{"formula": "YScPd2", "sg": "Fm-3m", "case": "on the lattice of YScCu2", "xc": "vdW-DF3-opt2", "average DOS within approximately ±0.2 eV of the Fermi level [states/eV per atom]": 0.658, "Fermi-surface average of vF [10⁵ m/s]": 6.020}
{"formula": "MgZnHfTiN₄", "sg": "P2/m, no. 10", "case": "biaxially strained by +2.4% in the (001) plane, cell otherwise fixed", "xc": "DFT-r2SCAN", "remark": "without LO-TO splitting", "highest Γ-point phonon frequency [1/cm]": 670}
{"formula": "CaAlSi", "sg": "Imma, no. 74", "xc": "DFT (LDA)", "average DOS within approximately ±0.2 eV of the Fermi level [states/eV per atom]": 0.383}
{"formula": "ZrNbFe2", "sg": "P4/mmm", "xc": "DFT-r2SCAN", "remark": "doubtful", "magnetic moment per atom [μB per atom]": 0.37}